Q: What does the study of doping limits (r²SCAN+rVV10, against HSE06's band edges) give for ordered In0.25Ga0.75Sb0.75As0.25 (P63mc)?
A: The p-type Fermi-level pinning energy above the valence-band maximum is -0.86 eV and the depth of the n-type pinning level below the bottom of the conduction band is -0.57 eV.

Q: What does the study of doping limits (r²SCAN, against HSE06's band edges) give for RbMgAlP2 (P2/c)?
A: The p-type Fermi-level pinning energy above the valence-band maximum is 0.68 eV, the depth of the n-type pinning level below the bottom of the conduction band is 0.25 eV and the lesser of the p-type doping limit above E_V and the n-type doping limit below E_C is 0.25 eV.

Task: estimate the the study of doping limits (r²SCAN, against HSE06's band edges) result for K2MgO2 (Ibam).
Answer: p-type Fermi-level pinning energy above the valence-band maximum -0.24 eV and depth of the n-type pinning level below the bottom of the conduction band 1.14 eV

Q: What does the study of doping limits (r²SCAN+rVV10, against HSE06's band edges) give for NaGaGe2Se6 (Cc)?
A: The p-type Fermi-level pinning energy above the valence-band maximum is 0.80 eV, the depth of the n-type pinning level below the bottom of the conduction band is 0.62 eV and the lesser of the p-type doping limit above E_V and the n-type doping limit below E_C is 0.62 eV.

Q: What does the study of doping limits (r²SCAN+rVV10, against HSE06's band edges) give for ordered Hg0.5Cd0.25Zn0.25Te (I-4)?
A: The p-type Fermi-level pinning energy above the valence-band maximum is -0.29 eV and the depth of the n-type pinning level below the bottom of the conduction band is -0.11 eV.

Q: What does the study of doping limits (r²SCAN+rVV10, against HSE06's band edges) give for Sr2TeSe (R-3m)?
A: The p-type Fermi-level pinning energy above the valence-band maximum is -0.49 eV, the depth of the n-type pinning level below the bottom of the conduction band is -1.36 eV and the larger of the doping-limit offsets E_C − E_lim(n) and E_lim(p) − E_V is -0.49 eV.

Task: estimate the the study of doping limits (r²SCAN+rVV10, against HSE06's band edges) result for K2BiInS4 (P2/c).
Answer: p-type Fermi-level pinning energy above the valence-band maximum 0.30 eV, depth of the n-type pinning level below the bottom of the conduction band 0.83 eV and larger of the doping-limit offsets E_C − E_lim(n) and E_lim(p) − E_V 0.83 eV

Q: What does the study of doping limits (r²SCAN, against HSE06's band edges) give for GeSi7 (P-43m)?
A: The p-type Fermi-level pinning energy above the valence-band maximum is -1.45 eV and the depth of the n-type pinning level below the bottom of the conduction band is -1.38 eV.

Q: What does the study of doping limits (r²SCAN, against HSE06's band edges) give for Li2MgGeTe4 (Pmn21)?
A: The p-type Fermi-level pinning energy above the valence-band maximum is 0.59 eV, the depth of the n-type pinning level below the bottom of the conduction band is 0.45 eV and the lesser of the p-type doping limit above E_V and the n-type doping limit below E_C is 0.45 eV.

Q: What does the study of doping limits (r²SCAN+rVV10, against HSE06's band edges) give for CsGaGe4Se10 (I-4)?
A: The p-type Fermi-level pinning energy above the valence-band maximum is 1.48 eV, the depth of the n-type pinning level below the bottom of the conduction band is 1.07 eV and the lesser of the p-type doping limit above E_V and the n-type doping limit below E_C is 1.07 eV.

Q: What does the study of doping limits (r²SCAN+rVV10, against HSE06's band edges) give for Sr4Se3S (Pm-3m)?
A: The p-type Fermi-level pinning energy above the valence-band maximum is -0.28 eV and the depth of the n-type pinning level below the bottom of the conduction band is -1.39 eV.

Q: What does the study of doping limits (r²SCAN, against HSE06's band edges) give for BaO (F-43m)?
A: The p-type Fermi-level pinning energy above the valence-band maximum is -0.07 eV and the depth of the n-type pinning level below the bottom of the conduction band is -0.99 eV.

Q: What does the study of doping limits (r²SCAN+rVV10, against HSE06's band edges) give for Al2SbAs (I-42d)?
A: The p-type Fermi-level pinning energy above the valence-band maximum is -0.41 eV, the depth of the n-type pinning level below the bottom of the conduction band is -0.29 eV and the lesser of the p-type doping limit above E_V and the n-type doping limit below E_C is -0.41 eV.

Task: estimate the the study of doping limits (r²SCAN, against HSE06's band edges) result for Ba2SmGaS5 (Ima2).
Answer: p-type Fermi-level pinning energy above the valence-band maximum 0.62 eV, depth of the n-type pinning level below the bottom of the conduction band 1.29 eV and lesser of the p-type doping limit above E_V and the n-type doping limit below E_C 0.62 eV

Q: What does the study of doping limits (r²SCAN+rVV10, against HSE06's band edges) give for Tb2CdTe4 (Fd-3m)?
A: The p-type Fermi-level pinning energy above the valence-band maximum is 0.02 eV and the depth of the n-type pinning level below the bottom of the conduction band is -0.88 eV.

Task: estimate the the study of doping limits (r²SCAN+rVV10, against HSE06's band edges) result for GaGeS (R-3m).
Answer: p-type Fermi-level pinning energy above the valence-band maximum -0.93 eV